Simulation summary

bixbyite scandium oxide [Ia-3], diffusion of interstitial Ag, charge state +1 by HSE => 3D migration barrier 1.24 eV
CsCl-type cesium bromide, vacancy-mediated Cs self-diffusion, charge state -1 by RPA+ on HSE06's orbitals (remark: not checked against measurements) => migration barrier for the shortest hop (4.33 Å) 0.40 eV
rutile tin dioxide [P4<sub>2</sub>/mnm], diffusion of interstitial W, charge state +3, unpaired electrons: 1 by r²SCAN (remark: r2SCAN's barrier changed by +0.36 eV from the smaller supercell to the larger, so it may not be converged in the cell's size; In r2SCAN, at the lowest form, a mostly filled level lies 0.40 eV above the host's conduction edge, so with that method's gap the defect may not hold this charge there) => migration barrier within the (0 0 1) plane 1.50 eV
zinc oxide (ZnO), diffusion of interstitial Be, charge state +2 by RPA+ on r²SCAN's orbitals (remark: this method missed its lab check) => migration energy within the (0 0 1) plane 0.72 eV
bulk 2H-tungsten diselenide, diffusion of interstitial H, charge state +1 by HSE (remark: this method missed its lab check) => migration energy within the (0 0 1) plane 1.05 eV
WS2 [P63/mmc], Mo migration by the interstitial mechanism, bulk 2H, charge +1, unpaired electrons: 5 by r²SCAN (remark: r2SCAN's barrier changed by -0.10 eV from the smaller supercell to the larger, so it may not be converged in the cell's size) => migration barrier within the (0 0 1) plane 0.72 eV
Si3N4, S migration by the interstitial mechanism, β-phase, charge -2 by r²SCAN (remark: this method missed its lab check) => migration energy barrier in the [0 0 1] direction 0.10 eV
platinum digermanide (PtGe<sub>2</sub>) [Pnnm], diffusion of interstitial Ge, path: the easiest by r²SCAN on a learned potential's paths => migration energy ΔE<sub>m</sub> 0.25 eV
rhombohedral lanthanum aluminate [R-3c], diffusion of interstitial As, charge state -1 by HSE (remark: r2SCAN's barrier changed by -0.35 eV from the smaller supercell to the larger, so it may not be converged in the cell's size) => 3D migration barrier 0.92 eV
CdGa<sub>2</sub>SnAs<sub>4</sub> [I-42m], vacancy-mediated Cd self-diffusion, ion charge: 2, path: the easiest by HSE06 on a learned potential's paths => migration energy ΔE<sub>m</sub> 2.89 eV
Al2O3, Cr migration by the interstitial mechanism, corundum, charge +3, unpaired electrons: 3 by RPA+ on r²SCAN's orbitals (remark: 1 of the search's elastic bands or relaxations gave no result, which could hide a lower path; this method missed its lab check) => migration energy barrier in the [0 0 1] direction 3.43 eV
silicon (Si), diffusion of the Te<sub>Si</sub>-V<sub>Si</sub> complex, charge state 0, unpaired electrons: 2 by HSE (remark: If the spin changes on the way, to 0 unpaired electrons, the barrier in r2SCAN could be as low as 1.95 eV; If the spin changes on the way, to 0 unpaired electrons, the barrier in HSE06 could be as low as 1.97 eV; this method missed its lab check) => 3D migration barrier 2.17 eV
zircon-type hafnium silicate, diffusion of the N<sub>O</sub>-V<sub>O</sub> complex, charge state -1 by r²SCAN (remark: At the highest saddle the closed shell isn't the lowest electronic state; this method missed its lab check) => migration energy barrier in the [0 1 0] direction 4.04 eV
magnesium oxide (MgO), diffusion of the N<sub>O</sub>-V<sub>O</sub> complex, charge state -1 by r²SCAN (remark: this method missed its lab check) => 3D migration barrier 5.23 eV
3C-silicon carbide [F-43m], diffusion of interstitial Ge, charge state 0 by HSE => 3D migration barrier 1.92 eV
C [Fd-3m], Au migration by the interstitial mechanism, diamond-cubic, charge +1 by HSE => 3D migration barrier 5.07 eV
SiGe, Ta migration by the interstitial mechanism, ordered zinc-blende, charge 0, unpaired electrons: 1 by HSE (remark: If the spin changes on the way, to 3 unpaired electrons, the barrier in r2SCAN could be as low as 2.05 eV; If the spin changes on the way, to 3 unpaired electrons, the barrier in HSE06 could be as low as 2.01 eV) => 3D migration barrier 2.26 eV
body-centered tetragonal indium, diffusion of interstitial In, path: the easiest by r²SCAN on a learned potential's paths => migration energy ΔE<sub>m</sub> 0.03 eV
zinc-blende ZnS [F-43m], diffusion of interstitial In, charge state +3 by r²SCAN (remark: In r2SCAN a form with the displaced host atom further from the guest, or the host further rearranged, lies up to 0.3 eV below the lowest compact form) => 3D migration barrier 1.56 eV
ordered ferroelectric Hf<sub>0.5</sub>Zr<sub>0.5</sub>O<sub>2</sub>, diffusion of interstitial Li, charge state +1 by RPA+ on r²SCAN's orbitals (remark: this method missed its lab check) => migration energy barrier in the [1 0 0] direction 1.17 eV
hexagonal boron nitride, diffusion of interstitial Na, charge state +1 by RPA+ on HSE06's orbitals (remark: this method missed its lab check) => migration energy within the (0 0 1) plane 0.32 eV
orthorhombic yttrium fluoride, diffusion of interstitial B, charge state -1, unpaired electrons: 2 by HSE (remark: In HSE06 the form with 0 unpaired electrons is 0.13 eV lower, and its own barrier is 1.29 eV; this method missed its lab check) => migration energy within the (1 0 0) plane 1.15 eV
monoclinic zirconia, diffusion of interstitial C, charge state +4 by HSE (remark: this method missed its lab check) => migration energy barrier in the [0 0 1] direction 0.86 eV
indium phosphide (InP), diffusion of interstitial Pd, charge state 0 by RPA+ on HSE06's orbitals => 3D migration barrier 0.55 eV
Au [Fm-3m], B migration by the interstitial mechanism, fcc by r²SCAN => 3D migration barrier 0.61 eV
AlAs [F-43m], V migration by the interstitial mechanism, zinc-blende, charge 0, unpaired electrons: 5 by HSE => 3D migration barrier 0.96 eV
zinc aluminate spinel, vacancy-mediated O self-diffusion, ion charge: -2, path: the easiest by r²SCAN on a learned potential's paths => migration energy ΔE<sub>m</sub> 1.44 eV
ordered In<sub>0.75</sub>Ga<sub>0.25</sub>Sb [P-43m], vacancy-mediated In self-diffusion, ion charge: 3, path: the easiest by HSE06 on a learned potential's paths => migration energy ΔE<sub>m</sub> 1.51 eV
α-quartz germanium dioxide [P3<sub>1</sub>21], diffusion of interstitial S, charge state 0 by r²SCAN => energy barrier for migration along [0 0 1] 1.01 eV, three-dimensional diffusion barrier (upper limit) 1.23 eV
GaP [F-43m], W migration by the interstitial mechanism, zinc-blende, charge 0 by HSE (remark: If the spin changes on the way, to 2 unpaired electrons, the barrier in r2SCAN in the smaller cell could be as low as 2.00 eV; If the spin changes on the way, to 4 unpaired electrons, the barrier in r2SCAN could be as low as 1.76 eV; If the spin changes on the way, to 4 unpaired electrons, the barrier in HSE06 could be as low as 1.84 eV) => 3D migration barrier 2.35 eV
ordered InAs<sub>0.875</sub>P<sub>0.125</sub> [F-43m], diffusion of interstitial In, ion charge: 3, path: the easiest by HSE06 on a learned potential's paths => migration energy ΔE<sub>m</sub> 0.93 eV
orthorhombic disilicon dinitride oxide, diffusion of interstitial Ag, charge state +1 by HSE (remark: this method missed its lab check) => migration energy barrier in the [0 0 1] direction 0.64 eV